{"formula": "amorphous Al₂O₃ with 7.2 OH groups/nm²", "case": "surface Al atom (bonded to 5 O; 3.6 Å below the adsorbate-free surface's top heavy atom) beside intact adsorbed Ti(OiPr)4, at a coverage of 0.45/nm²", "xc": "r2SCAN+rVV10", "remark": "one small patch, and a learned potential made the glass; the surface is metastable, as it has a lower form; a bond of the surface opens", "smallest bond length d(Al–O) [Å]": 1.78, "longest Al–O bond [Å]": 1.89}